When In2AlGa2P4As (space group Cm, no. 8) is calculated with hybrid DFT (HSE06), the distance from indium to the closest atom in its first coordination shell is 2.528 angstrom and the longest center-to-vertex distance in the In coordination polyhedron is 2.611 angstrom.
When LiCd2InSe4 (space group I-42m, no. 121) is calculated with PET-OMAD-S+D3(BJ) (machine-learned potential), the elastic stiffness coefficient c44 is 20.01 GPa, the Poisson's ratio νH in the Hill approximation is 0.363, the isotropic aggregate VP is 3.431 km/s, the vt (polycrystal) is 1.591 km/s and the θD^el is 180.2 K.